First-principles data

1. cubic ZrSrO3 (Pm-3m, #221), at 5 GPa, started as Pmmm: MACE-MPA-0 (machine-learned potential) enthalpy relative to the Pm-3m phase 0.00 meV/atom
2. cubic BaZrO3 (Pm-3m), at 8 GPa, started as P4mm: WC enthalpy relative to the Pm-3m phase 0.00 meV/atom
3. SrSnO3 (Imma), at 2.5 GPa: PET-MAD-S 1.6 (machine-learned potential) enthalpy relative to the Pm-3m phase -32.78 meV/atom
4. In (Pmmn, #59), at 1 GPa: PET-OMAD-S (machine-learned potential) enthalpy relative to the Pm-3m phase -130.7 meV/atom
5. cubic perovskite HfPbO3, at 4 GPa, started as Pmmm: LDA enthalpy relative to the Pm-3m phase 0.00 meV/atom
6. Te (Pbam), at 4 GPa: WC (remark: doubtful: it includes the strain energy of another functional's geometry) enthalpy relative to the Pm-3m phase 3.36 meV/atom